Computed values

Q: What does r2SCAN+rVV10 give for Y5CTe5 (C2/m)?
A: The plasma frequency is 2.38 eV, the rms electron group velocity at E_F is 4.87 ×10⁵ m/s, the λ × ρ_0 is 43.3 ×10⁻¹⁶ Ω m², the lowest plasma frequency ω_p is 2.04 eV, the plasma frequency along the direction where it is highest is 2.84 eV and the ρλ along the most favorable axis is 33.6 ×10⁻¹⁶ Ω m².

Task: estimate the r2SCAN meta-GGA result for intermetallic ZrPd2Al5 (I4/mmm).
Answer: electric field gradient V_zz at Zr -3.02 ×10²¹ V/m², EFG asymmetry parameter η at the Zr site 0.00, unsigned quadrupole coupling constant (QCC) of Zr 12.9 MHz, highest nuclear quadrupole resonance frequency of zirconium 3.86 MHz, electric field gradient V_zz at Pd -0.19 ×10²¹ V/m² and EFG asymmetry parameter η at the Pd site 0.00